DFT results

At the PBEsol level, Y2MnIr4Si3 (P-4m2) (remark: not the ground state) shows a density of states within about 0.4 eV of the Fermi level of 0.595 states/eV per atom, a spin polarisation near the Fermi level of -9.70 % and a largest spin moment on one atom of 1.666 μB. According to r²SCAN, the (110) facet of AlLa2Mg (No. 123) (8.0-Å-thick slab) has a computed band gap of 0.0 eV. According to OFR2, hafnium(IV) oxide (No. 60) (remark: doubtful) has a hole mass (harmonic mean over directions) of 3.743 m_e. At the PET-OMAD-S (machine-learned potential) level, Mo5TaW4 (No. 123) shows an energy of formation of -0.1 eV/atom. According to WC, Cd substituting for Ta in M-type LuTaO4 (C2/c) (25% Cd) has a net spin moment of the cell of 3 μB and a largest spin moment on one atom of 0.641 μB. At the PET-OMat-S+D3(BJ) (machine-learned potential) level, BeS2Zn (No. 122) shows a lowest optical phonon at the zone centre (negative if imaginary) of 111.4 cm⁻¹. At the r2SCAN+SOC level, BiO2Tb2 (No. 139) shows a computed band gap of 0.0 eV. At the r²SCAN level, a neutral Ga-on-In antisite (site 4 of 4) in In4GaAl3N8 (Pm) (32-atom cell) shows a computed widest gap near the Fermi level of 1.443 eV and a computed gap between filled and empty levels of 1.443 eV. According to MACE-MPA-0 (machine-learned potential), neutral Ca_La in CaLa2Zn (No. 71) (36-atom host supercell, chemical potentials taken from the elemental phases) has a defect formation energy of 0.3 eV. According to HSE06, Si_As (next to 1 Al and 3 Ga) in Al2AsGa2N3 (No. 1) (1 in every 4 substituted) has a density of states within about 0.4 eV of the Fermi level of 0.036 states/eV per atom. According to PBEsol, the (110) surface of NiTaO4 (I41md) (11.6 Å film) has a computed band gap of 0.2 eV. At the PBEsol level, neutral H_i in Ni6P4Sc (No. 187) (supercell of 33 atoms) shows a largest shift of a host atom of 0.153 Å. According to HSE06, Rb substituting for Ba in BaFeO3 (Pm-3m) (1 in 7) (remark: doubtful: it includes the strain energy of another functional's geometry) has a substitution energy of 5.5 eV. At the HSE06 level, N_C (site 5 of 7) in C7Nb3TaTi3 (No. 160) (doped with 14.3% nitrogen) shows a density of states within about 0.4 eV of the Fermi level of 0.245 states/eV per atom. According to PBEsol, the (110) facet of Bi2SnZn (No. 122) (6.9-Å-thick slab) has a density of states within about 0.2 eV of the Fermi level of 0.231 states/eV per atom. At the PBEsol level, Cs_Rb in Br2Cl4Rb2V (No. 139) (1 in every 8 substituted) shows a substitution energy of -0.2 eV. At the PBEsol level, Ga_Sn (site 2 of 4) in GeSi2Sn2 (No. 1) (1 in every 12 substituted) shows a computed gap between filled and empty levels of 0.000 eV. At the PBEsol level, the (11-20) facet of As2MgSn2 (No. 166) (8.1-Å-thick slab) shows a surface energy of 0.6 J/m2. According to PET-MAD-S 1.6 (machine-learned potential), In_Al (next to 3 Ag and 9 Al) in AgAl2Cu (No. 156) (1 in every 18 substituted) has a substitution energy of 0.6 eV. According to optB88-vdW, neutral O_i in BaLa2Mg3 (No. 123) (supercell of 24 atoms) has a density of states within about 0.4 eV of the Fermi level of 0.964 states/eV per atom. According to r2SCAN+D3(BJ)-ATM, a vanadium substitutional on Si (site 1 of 3) in C5GeSi5Sn (No. 143) (1 in every 15 substituted) has a net spin moment of the cell of 1 μB and a largest spin moment on one atom of 0.861 μB. At the r²SCAN level, a (010)-oriented film of LaNi2Zn5 (around 7 Å in thickness, indices relative to the ordered structure's axes, outermost Zn exchanged for Cd) shows a work function of 3.7 eV. At the SCAN+rVV10 level, C_N (site 2 of 2) in Hf4InN3 (No. 194) (1 in every 18 substituted) shows a density of states within about 0.4 eV of the Fermi level of 0.223 states/eV per atom. According to SevenNet-l3i5 (machine-learned potential), C2FeSc2 (No. 12) has a shear modulus (Hill average) of 60.78 GPa, a Young's modulus (Hill average) of 151.2 GPa, a Poisson's ratio (Hill average) of 0.244, a longitudinal speed of sound in a polycrystal of 6.497 km/s, a transverse speed of sound in a polycrystal of 3.781 km/s and an elastic Debye temperature of 527.6 K. According to HSEsol, the (100) facet of In5Ti2 (No. 127) (14.9-Å-thick slab) (remark: doubtful: it includes the strain energy of another functional's geometry) has a surface energy of 1.4 J/m2. At the r²SCAN level, neutral Pt_i in LaP2Pt2Sr (No. 194) (supercell of 48 atoms) shows a largest shift of a host atom of 0.334 Å. According to SG4, the (11-20) surface of Ba2AuCuAs2 (P-6m2) (6.6 Å film) has an ionization energy of 3.3 eV. At the HSEsol level, a (10-10)-oriented film of Ga3RhY2 (around 14 Å in thickness, indices relative to the ordered structure's axes, outermost Ga exchanged for Al) shows a density of states within about 0.2 eV of the Fermi level of 0.348 states/eV per atom. According to r²SCAN, a neutral Zn-on-Y antisite in YPt2Zn (P4/mmm) (32-atom cell) has a mean outward shift of the defect site's first shell of neighbours of -0.077 Å and a largest shift of a host atom of 0.112 Å. According to MACE-MPA-0 (machine-learned potential), Ca_Yb in Cu4PdYb (No. 216) (1 in every 4 substituted) has a substitution energy of 0.9 eV. According to SCAN, InGaAl2S6 (R3) has a mean electron mass of 0.19 m_e. At the r²SCAN level, Co4FeMnNi8 (No. 8) shows a net moment of 1.4 μB/atom.